{"compound": "monoclinic Cu2MgSiSeTe3", "space_group": "Cm, No. 8", "system": "ε_biax = +2.25% in the (001) plane, all other strains zero", "method": "HSE06", "lowest optical phonon at the zone centre (negative if imaginary) [cm⁻¹]": 55.65}
{"compound": "CaSb2", "space_group": "P21/m", "method": "MACE-MPA-0 (machine-learned potential)", "volume [Å³ per atom]": 29.5}
{"compound": "Rh", "space_group": "Im-3m", "experiment": "Rh (Fm-3m): density 12.44 g/cm³ (at STP)", "method": "r2SCAN", "density [g/cm³]": 11.96, "mean distance to the nearest neighbour [Å]": 2.648, "lattice constant a [Å]": 3.058, "shortest distance from Rh to another atom [Å]": 2.648}
{"compound": "monoclinic Al2InPAs2", "space_group": "Cm, No. 8", "method": "r2SCAN", "remark": "without LO-TO splitting", "highest zone-center phonon [cm⁻¹]": 416}
{"compound": "orthorhombic IrV5", "space_group": "Cmmm, No. 65", "method": "r2SCAN+SOC", "volume [Å³ per atom]": 13.2}
{"compound": "tetragonal K2RbCsSe2", "space_group": "P4mm, No. 99", "method": "r2SCAN", "density [g/cm³]": 3.245, "mean distance to the nearest neighbour [Å]": 3.332, "lattice constant a [Å]": 5.226, "lattice constant c [Å]": 8.517, "mean distance from the K site to its 4 nearest neighbours [Å]": 3.262}
{"compound": "tetragonal CuRu2Ta", "space_group": "I-4m2, No. 119", "method": "MACE-MPA-0 (machine-learned potential)", "volume [Å³ per atom]": 14.3}
{"compound": "cubic MnCo", "space_group": "Pm-3m, No. 221", "method": "HSE06", "remark": "doubtful", "volume [Å³ per atom]": 14.1}